First-principles data

* Co₂FePd [P3m1]: DFT (PBEsol) magnetic moment 1.6 μB/atom